crystal & symmetry & system & theory & remark & result \\
\hline
CGaTi$_2$ & R$\bar{3}$m & neutral Ti on the Ga site (TiGa), periodic cell with 28 atoms & r2SCAN meta-GGA & - & D(E) averaged from about 0.4 eV below to about 0.4 eV above E$_F$ 0.534 states/eV per atom \\
GaIn$_5$P$_4$Sb$_2$ & C222 & neutral vacancy on the In sublattice (VIn) (site 1 of 3), periodic cell with 24 atoms & r2SCAN meta-GGA & - & average outward displacement of the defect's nearest neighbors -0.371 Å; maximum change in position of a host atom 0.563 Å \\
ordered InAs$_{0.25}$Sb$_{0.75}$ & P3m1 & - & r2SCAN meta-GGA & - & D(E) averaged from about 0.4 eV below to about 0.4 eV above E$_F$ 0.047 states/eV per atom \\
Ga4Al2PBi4Sb & P1 & - & r2SCAN meta-GGA & - & ρ$_{calc}$ 6.252 g/cc; average nearest-neighbour interatomic distance 2.574 Å; lattice parameter a 7.524 Å; cell parameter along the b axis 7.525 Å; c 8.360 Å; mean Sb–neighbor distance (4 nearest neighbors) 2.662 Å \\
Co$_3$Fe$_3$MnPt & P4mm & neutral Fe on the Pt site (FePt), 32 atoms per supercell, pure elements as reference & MACE-MPA-0 (machine-learned potential) & not the ground state & E$_{form}$ 1.05 eV \\
MgPd$_2$Sr & R$\bar{3}$m & - & vdW-DF-C09 & - & D(E) averaged from about 0.2 eV below to about 0.2 eV above E$_F$ 0.395 states/eV per atom; ⟨v$_F$⟩ 6.130 10⁵ m/s \\
scandium dioxide & C2/m & Zr substitutional on Sc (ZrSc), 1 of 8 replaced & mBEEF & doubtful: it includes the strain energy of another functional's geometry & substitutional energy 0.71 eV \\
SbTeY$_2$ & R$\bar{3}$m & - & r2SCAN meta-GGA & - & ΔE$_f$ -1.53 eV per atom \\